orthorhombic CdRb₂H₄ in Pnma by DFT-r2SCAN -> volume 20 Å³/atom